First-principles data

Within HSE06, carbon replacing nitrogen in Ba<sub>2</sub>RuZnN [P4/mmm] (substituted fraction x = 1/6) is found to have a D(E) averaged from about 0.4 eV below to about 0.4 eV above E<sub>F</sub> of 0.468 states/eV per atom. MoN2 [P-6m2] was studied in r2SCAN, where its lattice constant a equals 2.906 Å, its lattice constant c equals 3.876 Å, its volumetric mass density equals 7.262 g cm⁻³, its average distance from each atom to its closest neighbor equals 1.624 Å and its min. internuclear distance equals 1.392 Å. Co<sub>3</sub>Ni(111) surface [Pm-3m] (slab thickness = 4.0 Å) was studied in mBEEF, where its vacuum work function equals 4.94 eV. Within BEEF-vdW, Ga<sub>3</sub>AlP<sub>2</sub>Sb<sub>2</sub> [R3m] is found to have a theoretical energy gap of 0.00 eV. A neutral carbon vacancy (next to 1 V and 5 Zr) in Zr<sub>3</sub>V<sub>2</sub>C<sub>5</sub> [C2/m] (pure-element reservoirs, 30-atom supercell) was studied in r2SCAN+D3(BJ)-ATM (remark: doubtful: it includes the strain energy of another functional's geometry), where its defect formation enthalpy ΔH<sub>f</sub> equals 0.57 eV. MgInAl(100) surface [P4/nmm] (slab thickness = 6.2 Å) was studied in HSE06 (remark: doubtful: it includes the strain energy of another functional's geometry), where its surface energy σ equals 0.56 J/m2. CsAcS<sub>2</sub>(11-20) surface [R-3m] (slab thickness = 6.6 Å) was studied in SevenNet-l3i5 (machine-learned potential), where its surface energy σ equals 0.49 J/m2. Within BEEF-vdW, Sc<sub>7</sub>Ge<sub>2</sub>Te<sub>2</sub>(010) surface [Imm2] (slab thickness = 13.7 Å) is found to have a D(E) averaged from about 0.2 eV below to about 0.2 eV above E<sub>F</sub> of 1.165 states/eV per atom. TaMoSe<sub>3</sub>Te [Cm] was studied in rVV10, where its mean atomic volume equals 23.6 Å³/atom. Ti<sub>3</sub>Ni<sub>2</sub>Pt<sub>2</sub>Bi<sub>4</sub> [C2] was studied in HSE06, where its Pt–neighbour distance averaged over the 7 closest atoms equals 2.685 Å and its Ni–neighbour distance averaged over the 7 closest atoms equals 2.591 Å. MgMnP(100) surface [P4/nmm] (slab thickness = 9.3 Å) was studied in r2SCAN, where its surface energy σ equals 1.14 J/m2. Within r2SCAN+D3(BJ), MgLa<sub>2</sub>Zn<sub>3</sub> [P4/mmm] is found to have a D(E) averaged from about 0.4 eV below to about 0.4 eV above E<sub>F</sub> of 0.695 states/eV per atom.